First-principles data

Calculations on the recoil ejection of SiF from the surface of surface obtained by adding 3.4 HF units per nm² to clean Si(100) with p(2×2) dimer buckling (single trajectory, recoil energy 8.667 eV, whole SiF group kicked along the outward surface normal, 3 Si–Si bonds to the surface, group's Si atom 1.51 Å below the topmost atom, 1.18 nm² cell, 0 K) with r2SCAN molecular dynamics yield a potential energy change ΔV at 8.8 fs along the trajectory of 0.97 eV, a potential energy change ΔV at 19.3 fs along the trajectory of 3.01 eV, a potential energy change ΔV at 29.8 fs along the trajectory of 4.53 eV, a potential energy change ΔV at 44.8 fs along the trajectory of 5.39 eV, a potential energy change ΔV at 61.3 fs along the trajectory of 5.66 eV and a potential energy change ΔV at 79.3 fs along the trajectory of 6.29 eV.

With r2SCAN molecular dynamics, we obtain for one impact of a neutral 5 eV H atom on amorphous SiO2 (1.4 free OH nm⁻²) (incident along the normal, aimed at a point 0.1 Å from the highest Si atom, on a line that passes 1.28 Å from O at the top and 1.96 Å from H 0.1 Å above the top, slab at 0 K, depths below the host's highest atom, negative above it) (remark: one trajectory, not a mean; a learned potential made the glass) a potential energy change ΔV at 13 fs along the trajectory of 0.53 eV, a potential energy change ΔV at 15.2 fs along the trajectory of 0.32 eV, a potential energy change ΔV at 17.3 fs along the trajectory of 0.36 eV and a potential energy change ΔV at 57.9 fs along the trajectory of 0.32 eV.

Calculations on one impact of a neutral 8 eV He atom on bare W(100) (incident along the normal, on a line that passes 0.46 Å from W at the top and 1.80 Å from W 1.5 Å below the top, slab at 0 K, depths below the host's highest atom, negative above it) with r2SCAN molecular dynamics (remark: one trajectory, not a mean) yield a potential energy change ΔV at 0.7 fs along the trajectory of 0.02 eV, a potential energy change ΔV at 4 fs along the trajectory of 0.09 eV, a potential energy change ΔV at 7.3 fs along the trajectory of 0.24 eV, a potential energy change ΔV at 10.7 fs along the trajectory of 1.43 eV, a potential energy change ΔV at 13.7 fs along the trajectory of 7.15 eV and a potential energy change ΔV at 16.4 fs along the trajectory of 2.78 eV.

Calculations on one impact of a neutral 75 eV Ar atom on clean m-HfO2(-111) (incident along the normal, aimed at a point 0.1 Å from the highest Hf atom, on a line that passes 1.69 Å from O at the top and 0.10 Å from Hf 0.9 Å below the top, slab at 0 K, depths below the host's highest atom, negative above it) with r2SCAN molecular dynamics (remark: the pseudopotentials make the closest collision's repulsion too high; one trajectory, not a mean) yield a potential energy change ΔV at 20.8 fs along the trajectory of 48.07 eV, a potential energy change ΔV at 27.3 fs along the trajectory of 4.75 eV, a potential energy change ΔV at 32.6 fs along the trajectory of 6.39 eV, a potential energy change ΔV at 37.8 fs along the trajectory of 8.51 eV, a potential energy change ΔV at 43 fs along the trajectory of 10.64 eV and a potential energy change ΔV at 84.2 fs along the trajectory of 25.45 eV.

With r2SCAN molecular dynamics, we obtain for the recoil ejection of CH from the surface of diamond(111), with one H on each top C atom (single trajectory, recoil energy 15.74 eV, whole CH group kicked along the outward surface normal, 3 C–C bonds to the surface, group's C atom 1.10 Å below the topmost atom, 0.88 nm² cell, 0 K) a potential energy change ΔV at 3.66 fs along the trajectory of 3.66 eV, a potential energy change ΔV at 8.2 fs along the trajectory of 9.29 eV, a potential energy change ΔV at 15.63 fs along the trajectory of 13.04 eV, a potential energy change ΔV at 26.13 fs along the trajectory of 13.06 eV, a potential energy change ΔV at 38.13 fs along the trajectory of 12.48 eV and a potential energy change ΔV at 50.13 fs along the trajectory of 11.85 eV.